When the band of the skeletal bend at CH bonded to two C and N (mixed with the skeletal bend at N bonded to two C and Ru; rock of CH3 bonded to C; the 3rd highest in wavenumber of 3 such; one mode per cell) at the reacting site after the step SiH3(NiPr2) → SiH3* + NiPr2* on bare Ru(0001) surface (1.0 nm² per periodic cell) is calculated with rev-vdW-DF2 (remark: not checked against measurements; the product may have lower forms), the infrared intensity (per cell, field normal to the surface) is 0.0 km/mol.
We ran r2SCAN on r2SCAN+rVV10 geometries on a Cl atom (bonded to 2 Zr of the surface) of reacted SOCl2 (split into ClOS (on O and Zr) and Cl (on Zr)) on clean monoclinic ZrO2(-111) surface (adsorbed at an areal density of 0.75/nm²) (remark: other products may be lower) and found that its Bader charge of Cl (ground state) is -0.68 e, its Bader charge of Cl (with the core hole, counting its charge) is 0.01 e and its adsorbate's gain of Bader electrons with the core hole (which overstates the charge transfer) is 0.24.
When the reaction Ni(CH2CHCH2)(Cp)* → Ni(CH2CHCH2)* + (Cp)* on Ni-terminated δ-Ni2Si(100) (axes b < a < c) precovered with 1.9 CH2CHCH2 per nm² (slab cell with a surface area of 1.05 nm²) is calculated with r2SCAN+rVV10//rev-vdW-DF2 (remark: the same calculation in rev-vdW-DF2 missed its lab check on clean surfaces' barriers; the layer rearranges into a higher form than its reference, and a lower one may exist; it binds differently on the clean surface), the energy of the transition state less that on the clean surface, both relative to the gas is 1.25 eV.
We ran RPBE ΔSCF on r2SCAN+rVV10 geometries on a surface Ti atom (bonded to 5 N, and to O of the adsorbate; 0.1 Å above the adsorbate-free surface's top heavy atom) beside reacted SOCl2 (split into OS (on Ti) and 2 × Cl (on Ti)) on bare TiN(100) (coverage 0.86 per nm²) (remark: its lab check passed, but had no case like this; its calibration, in a metal, may not carry over; other products may be lower) and found that its core-level Ti 2p3/2 binding energy (from the Fermi level, calibrated to one measured line) is 455.29 eV.
We ran r2SCAN+rVV10 on monoclinic (P21/c) HfO2 with Ba on 6.25% of the cation sites and compensating vacancies on 3.12% of the O sites (clamped to the polar phase's (111) plane at -2% biaxial strain, in its own lowest orientation, one quasi-random Hf30Ba2O62 cell) (remark: the monoclinic phase is strongly distorted) and found that its volume per cation site is 34.58 Å³ and its mean in-plane stress (positive if tensile) is -3.8 GPa.
We ran DD-RSH-CAM on Re on Al's site in rhombohedral LaAlO3 (space group R-3c) and found that its distance from the Re atom to its nearest neighbour, O (charge +1) is 1.98 Å, its displacement of the Re atom from the lattice site (charge +1) is 0.00 Å, its distance from the Re atom to its nearest neighbour, O (charge 0) is 2.02 Å, its displacement of the Re atom from the lattice site (charge 0) is 0.00 Å, its distance from the Re atom to its nearest neighbour, O (charge -1) is 2.06 Å and its displacement of the Re atom from the lattice site (charge -1) is 0.00 Å.
When one He atom in glassy WO3 (closest guest–host pair He···O at 4.14 Å, in one cell's bottleneck centred 4.13 Å from the nearest atom of the glass without the guest) is calculated with r2SCAN on r2SCAN+rVV10 geometries (remark: not checked against measurements; a learned potential made the glass; its cells are open ones, with large voids; the barrier is only a lower bound for its path; a lower path may be missing; the top is approximate, as no saddle converged), the barrier to permeation (highest point of the easiest path through the glass, relative to the free gas) is 0.00 eV and the barrier to diffusion (highest point of the easiest path through the glass, relative to the lowest site) is 0.01 eV.
We ran r2SCAN-D4/SMD//B3LYP-D4 on the aqueous cleavage of the Si-N bond of Si(SiH3)(NH2)2-NHSiH3 (a cluster model of silicon-rich nitride) by HF (3 further explicit waters, etchant at 1 mol/L, associative path) (remark: this method missed its lab check) and found that its Gibbs energy of the first transition state relative to the separated reactants (Si-F forms, 25 °C) is 5.3 kJ/mol.
We ran DD-PBE0 on HSE06 geometries on a Si_Al-C_O pair in alpha-Al2O3 (charge +1, spin 1, about C1 symmetry, nucleus: Al with 5 O at 1.84 to 1.98 Å and 1 C at 2.00 Å, 2.0 Å from the atom with the most spin) (remark: the isotropic part lacks core polarization) and found that its isotropic ²⁷Al hyperfine coupling a is 21.8 MHz and its axial ²⁷Al hyperfine coupling b (A∥ = a + 2b) is 5.19 MHz.
When a Ga atom (bonded to 5 O at 1.89 to 1.99 Å) in amorphous Ga2O3 (defect-free, quenched sample 7) is calculated with r2SCAN with semicore states (remark: such values missed their lab check; a learned potential made the glass), the quadrupole coupling C_Q of ⁷¹Ga is 21.4 MHz.
When a Hf atom (in C7H17HfN2O2; bonded to 2 N and 2 O, and to 2 O of the surface) of the adsorbed product of the step O-Hf(NEtMe)3* + HCOOH → O-Hf(NEtMe)2(O2CH)* + HNEtMe (earlier: Hf(NEtMe)4 binds at O-H and loses NEtMe as HNEtMe) on OH-terminated α-cristobalite SiO2(101) bearing 4.9 single Si–OH groups per square nanometer (adsorbed at an areal density of 0.61/nm²) is calculated with r2SCAN on r2SCAN+rVV10 geometries (remark: the product may have lower forms), the Bader charge of Hf (ground state) is 2.50 e, the Bader charge of Hf (with the core hole, counting its charge) is 2.56 e and the adsorbate's gain of Bader electrons with the core hole (which overstates the charge transfer) is 0.25.
We ran PBEsol on r2SCAN geometries on vacancy-mediated migration of Mo in tantalum boride (TaB2) (space group No. 191) (substitutional on the Ta site, paired with V_Ta) (remark: the same calculation in r2SCAN missed its lab check) and found that its activation energy of diffusion at a fixed vacancy concentration is 5.84 eV.
We ran PBE0-D3(BJ)//ωB97X-D3(BJ) on the gas-phase dissociation BMe2(acac) → BMe2 + acac (acac: acetylacetonato) (remark: not checked against measurements) and found that its bond dissociation energy at 0 K is 5.49 eV.
When CH3OH* dissociation to CH3O* + H* over Si-terminated HfSi(210) (lattice constants b < c < a) is calculated with harmonic transition-state theory on r2SCAN+rVV10//rev-vdW-DF2 (remark: the same calculation in rev-vdW-DF2 missed its lab check on barriers), the log10 of the forward rate constant in s⁻¹ (200 °C) is 8.3, the log10 of the forward rate constant in s⁻¹ (300 °C) is 9.1, the log10 of the forward rate constant in s⁻¹ (400 °C) is 9.7, the log10 of the backward rate constant in s⁻¹ (300 °C, per site at unit coverages) is 2.8 and the log10 of the reaction probability per collision from the gas (300 °C) is 0.0.
We ran HISS on the point defect Au_Ga in CuAu-I ordered As2GaIn (space group No. 115) (μ_tot(q = 0) = 0 μB, μ_tot(q = -1) = 1 μB) (remark: the spin is unsure; such values missed their lab check) and found that its vertical emission energy if radiative (electron capture at charge 0) is 0.50 eV, its vertical photoionization energy (electron release from charge -1) is 0.69 eV, its vertical emission energy if radiative (hole capture at charge -1) is 0.26 eV and its vertical photoionization energy (hole release from charge 0) is 0.45 eV.
When an In atom (bonded to 6 O; 3.43 Å from the defect) at interstitial H (charge -1; as H on metal; nearest metals In at 1.8 Å, In at 3.1 Å, In at 3.4 Å, In at 3.5 Å and In at 3.5 Å) in amorphous In-Ga-Zn-O (In:Ga:Zn = 4:1:1) is calculated with r2SCAN (remark: not checked against measurements; a learned potential made the glass; usually not the lowest form at this charge; without the cell's charged background, about 0.2 eV higher per unit of positive charge; with the core hole its sign may differ), the initial-state In 1s binding-energy shift (relative to its element's mean in the defect-free film) is -0.11 eV and the initial-state In 1s binding-energy shift (relative to the same atom without the defect) is 0.02 eV.